Simulation summary

Q: What does r²SCAN+rVV10 give for Y2SnTe4 (space group C2/m)?
A: The electron density of states mass is 0.77 m_e, the effective density of conduction states at 300 K is 1.7e+19 per cm³, the distance to the next conduction band is 0.51 eV, the hole mass is 0.63 m_e, the hole density of states mass is 0.83 m_e and the effective density of valence states at 300 K is 1.9e+19 per cm³.

Task: estimate the r2SCAN meta-GGA result for K2Mg[B6O7(OH)6]2·4H2O (space group #2).
Answer: electron density of states mass 0.59 m_e, effective density of conduction states at 300 K 1.1e+19 per cm³, distance to the next conduction band 1.13 eV, hole density of states mass 23 m_e, effective density of valence states at 300 K 2.7e+21 per cm³ and distance to the next valence band 0.00 eV

Task: estimate the r²SCAN+rVV10 result for O1 P3 Sr3 Ta1 (space group #62).
Answer: electron density of states mass 1.8 m_e, effective density of conduction states at 300 K 6.3e+19 per cm³, distance to the next conduction band 0.00 eV, hole mass 1.1 m_e, hole density of states mass 1.7 m_e and effective density of valence states at 300 K 5.5e+19 per cm³

Task: estimate the r²SCAN+rVV10 result for K4Nb2S11 (space group Pca21).
Answer: electron density of states mass 3.3 m_e, effective density of conduction states at 300 K 1.5e+20 per cm³, distance to the next conduction band 0.00 eV, hole mass 7.4 m_e, hole density of states mass 7.9 m_e and effective density of valence states at 300 K 5.6e+20 per cm³

Q: What does r2SCAN meta-GGA give for diamond (C)?
A: The electron density of states mass is 1.6 m_e, the effective density of conduction states at 300 K is 5.2e+19 per cm³, the distance to the next conduction band is 1.86 eV, the hole mass is 0.42 m_e, the hole density of states mass is 1.3 m_e and the effective density of valence states at 300 K is 3.5e+19 per cm³.
When C (Fd-3m) is measured, the hole mass is 0.75 m_e (diamond, 300 K, density-of-states).

Task: estimate the r2SCAN meta-GGA result for KIrS2 (space group R-3m).
Answer: electron density of states mass 1.6 m_e, effective density of conduction states at 300 K 5.2e+19 per cm³, distance to the next conduction band 0.89 eV, hole mass 1.0 m_e, hole density of states mass 4.4 m_e and effective density of valence states at 300 K 2.3e+20 per cm³

Task: estimate the r2SCAN meta-GGA result for S1 Zn1 (space group #156).
Answer: electron density of states mass 0.20 m_e, effective density of conduction states at 300 K 2.3e+18 per cm³, distance to the next conduction band 0.01 eV, hole mass 1.4 m_e, hole density of states mass 1.9 m_e and effective density of valence states at 300 K 6.8e+19 per cm³
Experimentally, S1 Zn1 (phase not stated) has a hole mass of 0.58 m_e (300 K, zincblende and wurtzite not distinguished).

Task: estimate the r2SCAN meta-GGA result for La1 O3 Y1 (space group #5).
Answer: electron density of states mass 0.66 m_e, effective density of conduction states at 300 K 1.3e+19 per cm³, distance to the next conduction band 0.64 eV, hole mass 4.1 m_e, hole density of states mass 3.6 m_e and effective density of valence states at 300 K 1.7e+20 per cm³

Q: What does r²SCAN+rVV10 give for Cl6 Pu1 Ra1 (space group #148)?
A: The electron density of states mass is 8.6 m_e, the effective density of conduction states at 300 K is 6.3e+20 per cm³, the distance to the next conduction band of its spin is 0.32 eV, the distance to the conduction bottom of the other spin is 1.04 eV, the hole mass is 13 m_e and the hole density of states mass is 9.1 m_e.

Q: What does r2SCAN meta-GGA give for K1 Pd2 S3 (space group #166)?
A: The electron density of states mass is 1.1 m_e, the effective density of conduction states at 300 K is 3e+19 per cm³, the distance to the next conduction band is 0.40 eV, the hole mass is 2.6 m_e, the hole density of states mass is 9.1 m_e and the effective density of valence states at 300 K is 6.9e+20 per cm³.

Task: estimate the r²SCAN+rVV10 result for Ag2ZnI4 (space group I-42m).
Answer: electron density of states mass 0.26 m_e, effective density of conduction states at 300 K 3.3e+18 per cm³, distance to the next conduction band 1.30 eV, hole mass 1.0 m_e, hole density of states mass 1.7 m_e and effective density of valence states at 300 K 5.4e+19 per cm³

Q: What does r²SCAN+rVV10 give for Br1 Cl2 Sc2 (space group #12)?
A: The electron density of states mass is 3.6 m_e, the effective density of conduction states at 300 K is 1.7e+20 per cm³, the distance to the next conduction band is 0.13 eV, the hole mass is 4.6 m_e, the hole density of states mass is 4.9 m_e and the effective density of valence states at 300 K is 2.8e+20 per cm³.

Task: estimate the r²SCAN+rVV10 result for C10H10O2S2 (space group #4).
Answer: electron density of states mass 6.7 m_e, effective density of conduction states at 300 K 4.3e+20 per cm³, distance to the next conduction band 0.01 eV, hole mass 3.3 m_e, hole density of states mass 4.2 m_e and effective density of valence states at 300 K 2.2e+20 per cm³

Q: What does r2SCAN meta-GGA give for O6 Rb2 Si2 Zn1 (space group #20)?
A: The electron density of states mass is 0.44 m_e, the effective density of conduction states at 300 K is 7.2e+18 per cm³, the distance to the next conduction band is 1.38 eV, the hole mass is 5.8 m_e, the hole density of states mass is 4.9 m_e and the effective density of valence states at 300 K is 2.7e+20 per cm³.

Q: What does r²SCAN+rVV10 give for C6H13ClN2 (space group Cmc21)?
A: The electron density of states mass is 2.2 m_e, the effective density of conduction states at 300 K is 8.4e+19 per cm³, the distance to the next conduction band is 0.18 eV, the hole mass is 19 m_e, the hole density of states mass is 18 m_e and the effective density of valence states at 300 K is 1.8e+21 per cm³.

Q: What does r²SCAN+rVV10 give for Cs1 P2 S4 Sc1 Se3 (space group #5)?
A: The electron density of states mass is 0.88 m_e, the effective density of conduction states at 300 K is 2.1e+19 per cm³, the distance to the next conduction band is 0.52 eV, the hole mass is 1.9 m_e, the hole density of states mass is 3.1 m_e and the effective density of valence states at 300 K is 1.4e+20 per cm³.

Q: What does r²SCAN+U give for Li5CrO4 (space group P2/m)?
A: The electron density of states mass is 18 m_e, the effective density of conduction states at 300 K is 1.9e+21 per cm³, the distance to the next conduction band of its spin is 0.07 eV, the hole mass is 8.0 m_e, the hole density of states mass is 14 m_e and the effective density of valence states at 300 K is 1.4e+21 per cm³.

Q: What does r²SCAN+rVV10 give for CaCl2-type CaBr2?
A: The electron density of states mass is 0.86 m_e, the effective density of conduction states at 300 K is 2e+19 per cm³, the distance to the next conduction band is 0.32 eV, the hole mass is 2.3 m_e, the hole density of states mass is 2.5 m_e and the effective density of valence states at 300 K is 9.9e+19 per cm³.

Task: estimate the r2SCAN meta-GGA result for Al1 Ba1 F6 Li1 (space group #14).
Answer: electron density of states mass 0.58 m_e, effective density of conduction states at 300 K 1.1e+19 per cm³, distance to the next conduction band 0.80 eV, hole mass 38 m_e, hole density of states mass 26 m_e and effective density of valence states at 300 K 3.4e+21 per cm³

Task: estimate the r²SCAN+rVV10 result for Ba8 F2 O1 P4 (space group #139).
Answer: electron density of states mass 0.96 m_e, effective density of conduction states at 300 K 2.3e+19 per cm³, distance to the next conduction band 0.15 eV, hole mass 0.59 m_e, hole density of states mass 1.1 m_e and effective density of valence states at 300 K 3e+19 per cm³

Q: What does r2SCAN meta-GGA give for Ca2 P4 Pa1 Sc1 (space group #10)?
A: The electron density of states mass is 0.55 m_e, the effective density of conduction states at 300 K is 1e+19 per cm³, the distance to the next conduction band is 0.63 eV, the hole mass is 0.70 m_e, the hole density of states mass is 1.6 m_e and the effective density of valence states at 300 K is 5.2e+19 per cm³.

Q: What does r²SCAN+rVV10 give for Ag1 Ca1 La1 Se2 Te1 (space group #63)?
A: The electron density of states mass is 1.4 m_e, the effective density of conduction states at 300 K is 4.1e+19 per cm³, the distance to the next conduction band is 0.10 eV, the hole mass is 0.64 m_e, the hole density of states mass is 1.3 m_e and the effective density of valence states at 300 K is 3.6e+19 per cm³.

Q: What does r2SCAN meta-GGA give for Gd(SeO3)Cl (space group Pnma)?
A: The electron density of states mass is 40 m_e, the effective density of conduction states at 300 K is 6.4e+21 per cm³, the distance to the next conduction band of its spin is 0.00 eV, the hole mass is 5.0 m_e, the hole density of states mass is 5.7 m_e and the effective density of valence states at 300 K is 3.4e+20 per cm³.

Q: What does r²SCAN+rVV10 give for CsFe2S3 (space group Cmcm)?
A: The electron density of states mass is 13 m_e, the effective density of conduction states at 300 K is 1.2e+21 per cm³, the distance to the next conduction band of its spin is 0.00 eV, the hole mass is 7.3 m_e, the hole density of states mass is 6.8 m_e and the effective density of valence states at 300 K is 4.4e+20 per cm³.